DFT results

1. cubic Pt3Al, relaxed using the r2SCAN functional: DFT-PBEsol (remark: the lattice has imaginary phonons at 295 K in one or more functionals) ρ₀λ product (constant mean free path approximation) 9.98 ×10⁻¹⁶ Ω m²
2. gaseous Sn(CH2tBu)Cl3⁻, doublet, anion of: trichloro(neopentyl)tin: ωB97X-D3(BJ) θ_max(Cl–Sn–Cl) 157 °
3. TiN (space group Fm-3m), randomly placed C atoms on N sites, 2.9 per 100 lattice sites, or 6% of the N sites: DFT-PBEsol crystallographic density Dx 5.47 g/cc, volume change relative to the perfect crystal with the same number of lattice sites (uncertainty at least 0.5 percentage points) 0.4 %
4. Cl⁺ fragment ion production via e⁻ + BOCl2 → BOCl + Cl⁺ + 2e⁻ in the gas phase: B2GP-PLYP-D3(BJ)//ωB97X-D3(BJ) (remark: not checked against measurements) 0 K thermochemical limit for the reaction 13.83 eV
5. perovskite SrTiO3 with 1 Bi and 1 Li both substituting for Sr per 8 formula units, stress-free P4mm structure, most stable ordering found, pseudocubic frame with a ≤ b ≤ c: DFT-PBEsol (remark: the same calculation in PBEsol on the r2SCAN+rVV10 structure missed its lab check) electronic contribution to the permittivity along a 6.05, clamped-ion permittivity along the b axis 6.05, high-frequency dielectric constant along c 5.50
6. loss of one H atom from adsorbed HCHO to the surface, forming HCO* and H*, on Si-terminated Mo3Si(110): harmonic transition-state theory on RPBE//rev-vdW-DF2 lg(k_fwd/s⁻¹) at 200 °C 7.2, lg(k_fwd/s⁻¹) at 300 °C 8.3, lg(k_fwd/s⁻¹) at 400 °C 9.0, log10 kb (s⁻¹ per site, unit coverages) at 300 °C 12.3, base-10 logarithm of the reactive sticking coefficient at 300 °C -3.7
7. the reaction CH2OH* → CHOH* + H* on Pt(111): r2SCAN+rVV10//rev-vdW-DF2 (remark: not checked against measurements) reaction energy E_rxn, non-interacting separate adsorbates -0.38 eV
8. gas-phase reaction ZnMe2(PMe3) → ZnMe2 + PMe3: ωB97M(2)//PBE0-D3(BJ) (remark: not checked against measurements) bond dissociation enthalpy at 298 K 25.6 kJ/mol
9. amorphous InGaZnO4 of low density (5.53 g/cm³), O atom (bonded to 2 Ga and 1 Zn; 2.66 Å from the defect) at interstitial H (charge -1; as H on metal; nearest metals Ga at 1.7 Å, Zn at 1.8 Å, Zn at 2.1 Å, Zn at 3.3 Å and Ga at 3.7 Å): DFT-r2SCAN (remark: such values missed their lab check; a learned potential made the glass; usually not the lowest form at this charge; includes a lasting rearrangement of the glass) ¹⁷O quadrupole coupling constant (C_Q) 5.83 MHz, electric field gradient asymmetry parameter 0.23
10. amorphous In-Zn oxide (In:Zn = 1:3), Zn atom (bonded to 5 O; 3.91 Å from the defect) at interstitial H (charge +1; as a hydroxyl; nearest metals Zn at 2.1 Å, Zn at 2.4 Å, In at 2.6 Å, In at 2.7 Å and Zn at 2.7 Å): LAK on r2SCAN geometries (remark: such values missed their lab check; a learned potential made the glass; includes a lasting rearrangement of the glass) C_Q (e²qQ/h) of ⁶⁷Zn -21.5 MHz
11. α-Al2O3, hydrogen interstitial next to a fluorine atom occupying an oxygen lattice site, charge +1, spin 1/2, about C1 symmetry, nucleus: O with 4 Al at 1.86 to 1.99 Å and 1 H at 1.99 Å, 1.99 Å from the atom with the most spin: DFT-HSE06 (remark: this charge is never the stable one) p contribution to the site's PAW-sphere spin magnetisation 0.058 electrons
12. bare NiSi(010), in the setting Pnma, whose b is the shortest axis, reaction SiMe3(NMe2) → C5H14NSi* + H* (by C-H scission; SiMe3(NMe2) = (dimethylamino)trimethylsilane), 1.13 nm² cell, gas at 10 Pa: transition-state theory on r2SCAN+rVV10 (remark: this method missed its lab check on sticking probabilities; assumes that the H is carried off; the slab has a lower form; with estimated vibrations) log10 of the net turnover frequency in s⁻¹ at 150 °C, neglecting competing reactions 1.5, log10 of the net turnover frequency in s⁻¹ at 250 °C, neglecting competing reactions 2.6, log10 of the net turnover frequency in s⁻¹ at 350 °C, neglecting competing reactions 1.8, log10 of the net turnover frequency in s⁻¹ at 450 °C, neglecting competing reactions 1.3
13. amorphous In-Ga-Zn-O (In:Ga:Zn = 2:1:1), In atom (neighbours O at 2.08, 2.11, 2.11, 2.14 and 2.34 Å; nearest metal In at 3.30 Å; 2.76 Å from the defect) at interstitial H (charge +1; as a hydroxyl; nearest metals Ga at 2.4 Å, In at 2.7 Å, In at 2.8 Å, Ga at 2.9 Å and Zn at 3.0 Å): HSE06 on r2SCAN geometries (remark: such values missed their lab check, which had only other elements; a learned potential made the glass) nuclear quadrupole interaction constant C_Q(¹¹⁵In) 219 MHz, electric field gradient asymmetry parameter 0.10
14. gaseous P(NH2)3, name: triaminophosphine: ωB97M-V//ωB97X-D3(BJ) (remark: not checked against measurements) vertical ionization energy 8.44 eV, ionization energy (adiabatic) 7.53 eV
15. bare Al(111), Cl atom (bonded to Al) of intact adsorbed AlCl3, coverage 0.91 per nm²: RPBE ΔSCF on r2SCAN+rVV10 geometries (remark: its lab check passed, but had no case like this; a charge-transfer final state, so the main line may lie higher) binding energy of the Cl 2p3/2 photoemission line (zero at the Fermi level, calibrated using one measured line) 198.98 eV
16. splitting of surface-bound MoO(NH)Cl2 into surface-bound MoONCl2 and one hydrogen adatom on the (001) face of beta-Mo2N terminated by molybdenum and nitrogen: rev-vdW-DF2 N-H separation at the saddle point for the dissociating bond 1.44 Å, TS imaginary mode frequency with a frozen slab (absolute value) 1371 cm^-1, net Bader charge of the adsorbate at the transition state -1.68 e, ZPVE correction to the forward barrier height -0.16 eV
17. zircon-type HfSiO4, lanthanum atom occupying a hafnium lattice site, charge -1, atom: Hf with 8 O at 2.10 to 2.38 Å, 3.6 Å from the defect: HSE06 ΔSCF on r2SCAN geometries (remark: such values missed their lab check, which had only other elements; the frozen core may make Hf's shifts 10 to 20% too large) binding-energy shift of the Hf 4f photoemission peak from its position in the defect-free material -0.31 eV
18. rock-salt YAs, relaxed using the r2SCAN functional: r2SCAN+SOC + Boltzmann transport with a constant mean free path (remark: not checked against measurements) Δρ⊥/ρ0 (orbital, averaged over three axes, Bλ = 100 T·nm) 2.1 %, Δρ⊥/ρ0 (orbital, averaged over three axes, Bλ = 1000 T·nm) 120 %, longitudinal orbital magnetoresistance Δρ/ρ at Bℓ = 100 T nm, averaged over three axes 0.076 %, longitudinal orbital magnetoresistance Δρ/ρ at Bℓ = 1000 T nm, averaged over three axes 1.2 %
19. paired Gd_Hf and V_O at the 180° DW on (010) in o-Hf0.5Zr0.5O2 (Pca2_1), tetragonal pattern preserved, polar layers aligned, layered cation ordering along c, charge state +1, defect at (0, 0, 0) and (0.25, -0.25, 0.25) in the nonpolar parent cell, 3-fold coordinated O site, one defect per 53 Å² of wall area, wall motion with O remaining inside its cation tetrahedron: HSE06 on r2SCAN+rVV10 geometries (remark: not checked against measurements) Eb of the pristine domain wall (same wall area) 0.145 eV
20. PbTiO3 with the perovskite structure, epitaxial (001) film, -2% in-plane biaxial strain, P4mm symmetry, axes apc ≤ bpc: r2SCAN+rVV10 (remark: not checked against measurements) average Ti polar off-centering along a 0.000 Å, average polar shift of Ti in the b direction 0.000 Å, average polar displacement of Ti along c 0.314 Å
21. Lu-doped rocksalt Al0.83Sc0.17N with 2.08% of the cation sites substituted, zero stress, one Al39Sc8LuN48 special quasirandom structure (SQS): r2SCAN+rVV10 V per cation 17.82 Å³
22. wurtzite ZnO with 4.17% Li and 4.17% Al on the cation sublattice, zero stress, one Zn44Li2Al2O48 special quasirandom structure (SQS): DFT-HSE06 (remark: this method missed its lab check) calculated energy band gap (counting any defect levels) 2.59 eV
23. Si(100)-(2×1) with two F atoms per dimer, one at each end, C atom (in CH3; bonded to 3 H, and to Si of the surface) of reacted AlMe2Cl (split into CH3AlClF (with F from the slab, on F) and CH3 (on Si)), surface concentration Γ = 0.85 nm⁻²: r2SCAN+rVV10 (remark: other products may be lower) bond length d(C-H) 1.09 Å, bond length between adsorbate C and surface Si 1.88 Å, vertical distance above the highest heavy atom of the adsorbate-free surface 0.3 Å
24. a-TiO2 slab with 4.1 surface OH per nm², tricarbonyl(cycloheptatriene)molybdenum adsorbed, A = 1.46 nm², P = 10 Pa: transition-state theory on ωB97M-V//r2SCAN+rVV10 (remark: not checked against measurements; one patch of a glass that a learned potential made) log10 of the fractional coverage of physisorbed or chemisorbed intact molecules in equilibrium with the gas at 250 °C, not counting reactions -4.8